First-principles data

With r2SCAN, we obtain for the (211) surface of Re3Ge3As4 (Im-3m) (another cut) a specific surface energy of 1.37 J/m².
Calculations on hydrogen in rhodium with 2 ppm of palladium at 150°C with PBE with harmonic transition-state theory and trapping yield a log₁₀[D_app/(m² s⁻¹)] of -12.08 and a log10 of the permeability P in mol m^-1 s^-1 Pa^-0.5 of -15.06.
With r2SCAN, we obtain for Rh4Ge5 (P-4c2) a net magnetic moment μ of 0.00 Bohr magnetons per atom.
Calculations on Cu2Al2SeS3 (Pm) with HSE06+D3 yield a formation energy from the elements of -0.90 eV atom⁻¹.
With r2SCAN, we obtain for Mg2Zr4C5 (P-3m1) a V/N of 13.2 Å³ per atom.
Calculations on the (001) surface of BaRu2P2 (I4/mmm) with PBE yield a specific surface energy of 0.67 J/m².
Calculations on AlGaN with 47% Al content doped with 10^19.1 cm⁻³ of silicon and grown at 1300 °C under Δμ(N) = −1.1 eV with HSE (32% exact exchange) defect energies with charge neutrality yield a common logarithm of the number of conduction electrons per cubic centimetre of 19.04, a log10([V_cation]_total/cm⁻³), bound vacancies included of 17.73 and a supersaturation μ − μ_sat of the donor species of 0.287 eV.
Calculations on Si with 2×10¹³ cm⁻³ Ga at +0.32% strain with effective-mass theory with HSE06 parameters and dopant level (remark: the next with an even envelope) yield an energy splitting to the next level of 23.2 meV.
Calculations on MgInZr4N3 (P3m1) with r2SCAN yield a V/N of 15.8 Å³ per atom.
Calculations on KBa2AlTe4 (I-42m) with r2SCAN+rVV10 yield a calculated band gap Eg of 2.03 eV.
Calculations on CdTe: CdTe with 1 In and 1 P added, and 1 Cd and 2 Te removed, in charge state −2, structure 7f0e36 with PBEsol yield a total energy change from the initial state of -0.46 eV.
With r2SCAN, we obtain for Ra2LaTaO6 (I4/m) a V/N of 16.8 Å³ per atom.